Simulation summary

r2SCAN+rVV10 gives a free-standing (111) film of 6 cation layers cut from monoclinic (P21/c) Hf0.5Zr0.5O2 (Hf and Zr in alternate planes, bare, doped with 2 La for Hf and 1 O vacancy per 49 Å² cell, dopants in the outermost cation layer) (remark: this method missed its lab check) a segregation energy, E(La at site) − E(La at slab centre) of -1.625 eV per La.
r2SCAN on r2SCAN+rVV10 geometries predicts that a Pca2_1 ZrO2 (100) slab in vacuum (6 cation layers) (c-polar, 1×2 surface cell (51 Å²), clean faces, 1 La_Zr + 1 F_O, both at the second cation layer) (remark: the same calculation in r2SCAN+rVV10 missed its lab check) has a segregation energy, E(La at site) − E(La at slab centre) of -0.419 eV per La.
PBEsol on r2SCAN+rVV10 geometries predicts that a freestanding (-111)-oriented monoclinic HfO2 (P21/c) thin film with a thickness of 6 cation layers (with 2 H2O taken up on each face, doped with 1 La for Hf and 1 interstitial H per 44 Å² cell, dopants in the second cation layer) (remark: the same calculation in r2SCAN+rVV10 missed its lab check) has a segregation energy, E(La at site) − E(La at slab centre) of -0.102 eV per La.